DFT results

When the (010) surface of Zr2NiS4 (Cm) (9.1 Å film) is calculated with DFT-r2SCAN, the computed minimum direct band gap is 0.377 eV. We ran DFT-HSE06 on CsNa<sub>2</sub>TaS<sub>4</sub> (100) (#121) (10.8-Å-thick slab) and found that its computed minimum direct band gap is 3.405 eV. We ran DFT-r2SCAN on Ti<sub>2</sub>GeO<sub>6</sub> (001) (#136) (13.2-Å-thick slab) and found that its computed minimum direct band gap is 1.821 eV. When LaVO<sub>4</sub> (001) (#88) (14.8-Å-thick slab) is calculated with DFT-HSE06, the computed minimum direct band gap is 4.624 eV. When InP (100) (#136) (17.9-Å-thick slab) is calculated with DFT (LDA), the computed minimum direct band gap is 0.902 eV. As measured, bulk InP (F-43m) has a band gap of 1.35 eV (300 K). We ran HSEsol on InTaO<sub>4</sub> (001) (#12) (13.2-Å-thick slab) and found that its computed minimum direct band gap is 4.402 eV. We ran GAM on GaAlSe3 (C2/m) and found that its computed minimum direct band gap is 1.557 eV. We ran DFT-r2SCAN on GaAl<sub>2</sub>P<sub>3</sub> (010) (#36) (10.0-Å-thick slab) and found that its computed minimum direct band gap is 2.122 eV.